DFT results

Li2BiNbO6 [R-3], (11-20) surface, 10.5 Å film
functional: PBE
average distance from each atom to its closest neighbor: 1.956 Å
geometric slab thickness excluding atomic radii: 9.786 Å
minimum interatomic distance: 1.775 Å

Hf<sub>2</sub>NbN<sub>3</sub> [No. 71], (001) facet, 9.5-Å-thick slab
functional: revPBE
remark: doubtful: it includes the strain energy of another functional's geometry
surface energy γ: 2.5 J/m²

InGa<sub>2</sub>As<sub>3</sub> [No. 8], neutral vacant Ga site, vs. pure elements, 30 atoms/cell
functional: PBE
ΔE<sub>f</sub>: 3.2 eV

Mo3ReS6Se2 [No. 8]
functional: PBE+D3(BJ)
DOS within ~0.4 eV of E<sub>F</sub>: 0.231 states/eV per atom